At the HSE level, Ga₃AlN₂P₂ (P3m1, trigonal) (same cell size and shape as Ga₃AlN₂As₂) (remark: without LO-TO splitting) shows a highest phonon wavenumber at q = 0 (without LO–TO splitting) of 609 cm-1.
According to LDA, Cd₂GeSiAs₄ (I4̄, tetragonal) (at 3 GPa) (remark: without LO-TO splitting) has a highest phonon wavenumber at q = 0 (without LO–TO splitting) of 398 cm-1.
At the GGA-PBEsol level, alpha-SnS (under biaxial strain of +2% in the (100) plane) (remark: doubtful: it relaxed to a cell whose proportions differ from the given one's by over 8%; without LO-TO splitting) shows a highest phonon wavenumber at q = 0 (without LO–TO splitting) of 281 cm-1.
At the GGA-PBEsol level, B₃PAsSb (Cm, monoclinic) (-1.6% axial strain in the [100] direction) (remark: without LO-TO splitting) shows a highest phonon wavenumber at q = 0 (without LO–TO splitting) of 782 cm-1.